{"compound": "WTa4C2N3", "space_group": "P3m1", "system": "neutral N vacancy (site 3 of 3), calculated in a cell of 40 atoms", "method": "HSEsol", "DOS within ~0.4 eV of E_F [states/eV per atom]": 0.267}